Simulation summary

Zr2S3Se [P3m1], neutral Se-on-S antisite (site 2 of 3), 24-atom cell, from the pure elements by LDA (remark: doubtful: it includes the strain energy of another functional's geometry) => energy of formation 0.5 eV